According to rev-vdW-DF2, solid Al2(C12H22N2Si2)(Me)4 (C12H22N2Si2 has SMILES C[Si](C)(C)[N-]c1ccccc1[N-][Si](C)(C)C) (crystalline molecular solid, P2/c symmetry, primitive-cell Z = 2) has a mean Al-C bond length of 1.975 Å, a mean Al-N bond length of 2.015 Å, a shortest intermolecular H-H contact of 2.26 Å, a shortest intermolecular C-H contact of 2.90 Å and a shortest intermolecular Si-H contact of 3.49 Å.